Simulation summary

At the MS-PBEl level, Y2Pd12BiSb in No. 139 shows an average DOS within approximately ±0.4 eV of the Fermi level of 0.441 states/eV per atom.
At the HSE level, V3Ag2 in No. 139 shows a lowest zone-center optical phonon frequency (negative if imaginary) of 78.78 cm-1.
At the mBEEF level, YNbIr2Sb2 in Pmn21 (remark: doubtful: it includes the strain energy of another functional's geometry) shows a heat of formation of -0.91 eV per atom.
According to GGA-PBEsol, PtPdCo6Si4 in No. 6 has a volume per atom of 11.3 A^3/atom.